DFT results

Hf-Zr-Mn-Rh compound HfZrMnRh (space group P4mm, no. 99); DFT (r2SCAN); absorption cross section per particle volume (C_abs/V) for a small sphere immersed in water, 400 to 700 nm 10 μm²/μm³; absorption cross section per particle volume (C_abs/V) for a small sphere immersed in water, 700 to 1350 nm 4.8 μm²/μm³
niobium nickel silicide NbNi3Si2 (space group C2/m, no. 12); DFT (r2SCAN); absorption cross section per particle volume (C_abs/V) for a small sphere immersed in water, 400 to 700 nm 13 μm²/μm³; absorption cross section per particle volume (C_abs/V) for a small sphere immersed in water, 700 to 1350 nm 5.0 μm²/μm³
Fe-Zn-Al compound Fe2ZnAl3 (space group P4/mmm, no. 123); DFT (r2SCAN); absorption cross section per particle volume (C_abs/V) for a small sphere immersed in water, 400 to 700 nm 14 μm²/μm³; absorption cross section per particle volume (C_abs/V) for a small sphere immersed in water, 700 to 1350 nm 5.3 μm²/μm³
barium palladium zinc silicide BaPdZnSi2 (space group I-4m2, no. 119); DFT (r2SCAN); absorption cross section per particle volume (C_abs/V) for a small sphere immersed in water, 400 to 700 nm 16 μm²/μm³; absorption cross section per particle volume (C_abs/V) for a small sphere immersed in water, 700 to 1350 nm 10 μm²/μm³